compound & symmetry & case & functional & result \\
\hline
Hf$_2$As$_2$S$_7$ & #6 & - & r²SCAN+rVV10 & D$_{calc}$ 4.56 g/cm3; formation energy ΔE$_{cp}$ relative to the most competing phases 54 meV/atom; atomization energy per atom 4.74 eV atom⁻¹ \\
Rh$_3$Nb & #221 & (221) face & GGA-PBE & surface energy per unit area 2.53 J m-2 \\
spinel Y2CdTe4 & Fd-3m & - & r2SCAN meta-GGA & magnetic moment per atom 0.00 μB per atom \\
CsICl$_2$ & #166 & - & r²SCAN+rVV10 & magnetic moment per atom 0.00 μB per atom \\